Simulation summary

PET-MAD-S 1.6 (machine-learned potential) run on ordered RbMg0.5Hg0.5F3 (space group Fm-3m) finished: ΔHf = -2.89 eV/atom